Simulation summary

compound, case, method, remark, "integrated IR absorption intensity per cell, polarised along the surface normal [km/mol]"
α-cristobalite SiO2(101) surface with 4.9 single silanol groups per nm², "band of the antisymmetric Si-O stretch of O bonded to two Si (one mode per cell) at the reacting site after the step O-SiH3* + H2O → O-SiH2(OH)* + H2 (earlier: SiH3(NiPr2) binds at O-H and loses NiPr2 as HNiPr2), cell area 1.6 nm²", rev-vdW-DF2, not checked against measurements; the product may have lower forms, 270
otherwise H-terminated Si(001)-2×1, "band of the Ge-H stretch of GeH2 bonded to two Si (the higher in wavenumber of 2 such; one mode per cell) at the reacting site before the step Cl* + H* → HCl(g) (with both atoms from the first of two neighbouring top atoms that aren't dimerised (SiH-Cl and GeH-H); each site atom also has an outer H), cell area 2.4 nm²", r2SCAN+rVV10, "not checked against measurements; this method's intensities are noisy on Si and Ge, and weak ones by twofold or more", 5.9